Calculated properties

Within rMS-RPBEl, GeSnSTe (space group P2₁/m) (remark: doubtful: it includes the strain energy of another functional's geometry) is found to have a formation energy of -0.14 eV per atom.